We ran r2SCAN+SOC on the (110) surface of La2Ni2Ga [Cmmm] (11.3 Å film) and found that its work function is 2.4 eV.

We ran DFT (PBEsol) on CaCo6As4 [P-6m2] and found that its density of states within about 0.4 eV of the Fermi level is 0.694 states/eV per atom.

When a neutral palladium vacancy (next to 4 Ag and 8 Pd) in AgNiPd6 [P4/mmm, #123] (32-site supercell) is calculated with DFT (PBEsol), the density of states within about 0.4 eV of the Fermi level is 1.344 states/eV per atom, the spin polarisation near the Fermi level is -29.51 %, the net spin moment of the cell is 7.013 μB and the largest spin moment on one atom is 0.868 μB.

We ran PET-MAD-S 1.6 (machine-learned potential) on AgCuGa2Se4 [Amm2] and found that its volume is 23 Å³/atom.

We ran MS-B86bl on a platinum-on-copper substitution in Cu4HfMg [F-43m, #216] (on 1 of 16 sublattice sites) (remark: doubtful: it includes the strain energy of another functional's geometry) and found that its substitution energy is -1.4 eV.

When a phosphorus-on-antimony substitution in Ga3In3As5Sb [Pmm2, #25] (on 1 of 4 sublattice sites) is calculated with r2SCAN meta-GGA, the lattice constant a is 4.189 Å, the lattice constant b is 12.56 Å, the lattice constant c is 5.960 Å, the mean distance from the doped site to its 4 nearest neighbours is 2.481 Å and the change in volume per atom is -1.442 %.

When Al2In2AsSb3 (010) [P1, #1] (11.0 Å slab) is calculated with r2SCAN meta-GGA, the ionization energy is 5.0 eV.

We ran HSE06 hybrid DFT on neutral antisite zinc on the germanium sublattice in ZnCaGe [P6_3/mmc, #194] (24-site supercell) and found that its density of states within about 0.4 eV of the Fermi level is 0.206 states/eV per atom.